r2SCAN gives hexagonal ordered Ti₀.₇₅Hf₀.₂₅ [No. 194] an E_f of 0.02 eV/atom.